Calculated properties

Crystal, Symmetry, Functional, R(450 nm) [%], R(550 nm) [%], R(633 nm) [%], R(650 nm) [%]
SrNiRhGe2, P4/nmm, r2SCAN, 45, 53, 57, 57
FeNi6Cu, "P4/mmm, tetragonal", r2SCAN, 66, 67, 70, 70
CaRhSn5, "P4/mmm, tetragonal", r2SCAN, 63, 63, 64, 65
Ca3Ag7Ga4, "C2/m, monoclinic", r2SCAN, 65, 69, 71, 71